DFT results

low-density non-crystalline InGaZnO4 (mass density 5.24 g/cm³), O atom (bonded to 1 In, 1 Ga and 2 Zn; 3.68 Å from the defect) at interstitial H (charge -1; as a hydroxyl; nearest metals Zn at 2.5 Å, Ga at 2.7 Å, In at 2.9 Å, Ga at 3.3 Å and Ga at 3.6 Å) / r2SCAN (remark: not checked against measurements; a learned potential made the glass; metals trap two of the electrons, and in HSE06 such forms are almost never as stable as charge +1; includes a lasting rearrangement of the glass; without the cell's charged background, about 0.2 eV higher per unit of positive charge; with the core hole its sign may differ) / initial-state O 1s binding-energy shift (relative to its element's mean in the defect-free film): -0.06 eV / initial-state O 1s binding-energy shift (relative to the same atom without the defect): -0.03 eV